Calculated properties

When a gain peak (mostly the Sb-H stretch of SbH2 bonded to Si; the higher in wavenumber of 2 such) in the infrared difference spectrum (after less before, reacting groups only, field normal to the surface, 20 cm-1 line width) of the step SbH3(g) → SbH2* + H* (at the two atoms of one dimer (bare Si and bare Si)) on bare Si(001) slab with the (2×1) reconstruction (A_cell = 2.4 nm²) is calculated with r²SCAN+rVV10 (remark: not checked against measurements; this method's intensities are noisy on Si and Ge, and weak ones by twofold or more; the product may have lower forms), the infrared intensity gained (per cell, as that of one line of the same height) is 4.5 km/mol.
When a gain peak (mostly the O-H stretch of hydrogen-bonded OH bonded to Si; the higher in wavenumber of 2 such) in the infrared difference spectrum (after less before, reacting groups only, field normal to the surface, 20 cm-1 line width) of the step O-H* + HfCp(NMe2)3 → O-Hf(C5H5)(NMe2)2* + HNMe2 on low-cristobalite SiO2(101) (single-silanol coverage: 4.9 nm⁻²) (A_cell = 1.6 nm²) is calculated with r²SCAN+rVV10 (remark: not checked against measurements; the product may have lower forms), the infrared intensity gained (per cell, as that of one line of the same height) is 17 km/mol.
We ran r²SCAN+rVV10 on a gain peak (mostly the N-H stretch of hydrogen-bonded NH2 bonded to Si) in the infrared difference spectrum (after less before, reacting groups only, field normal to the surface, 20 cm-1 line width) of the step N-H* + Hf(NMe2)4 → N-Hf(NMe2)3* + HNMe2 on (0001) face of beta-Si3N4 carrying 6.0 NH2 sites and 6.0 NH sites per nm² (A_cell = 1.5 nm²) (remark: not checked against measurements; the product may have lower forms) and found that its infrared intensity gained (per cell, as that of one line of the same height) is 66 km/mol.
We ran r²SCAN+rVV10 on a gain peak (mostly the O-H stretch of weakly hydrogen-bonded OH bonded to Hf; the lower in wavenumber of 2 such) in the infrared difference spectrum (after less before, reacting groups only, field normal to the surface, 20 cm-1 line width) of the step O-H* + HfI4 → O-HfI3* + HI on (-111) facet of monoclinic HfO2 hydroxylated to 2.3 terminal and 2.3 bridging OH sites per nm² (A_cell = 1.3 nm²) (remark: not checked against measurements; the product may have lower forms) and found that its infrared intensity gained (per cell, as that of one line of the same height) is 28 km/mol.
We ran r²SCAN+rVV10 on a gain peak (mostly the O-H stretch of hydrogen-bonded OH bonded to two Al; the lower in wavenumber of 2 such) in the infrared difference spectrum (after less before, reacting groups only, field normal to the surface, 20 cm-1 line width) of the step O-H* + Hf(OMe)4 → O-Hf(OMe)3* + MeOH on hydroxylated α-Al2O3(0001), with 15.3 bridging OH per nm² (1.4 nm² cell) (remark: not checked against measurements; the product may have lower forms) and found that its infrared intensity gained (per cell, as that of one line of the same height) is 280 km/mol.